First-principles data

HISS gives CdMg2Pd9 (P-3m1) a theoretical band gap of 0.00 eV.

DD-r²SCANH predicts that NbAlSrBaO6 (F-43m) has a theoretical band gap of 5.19 eV.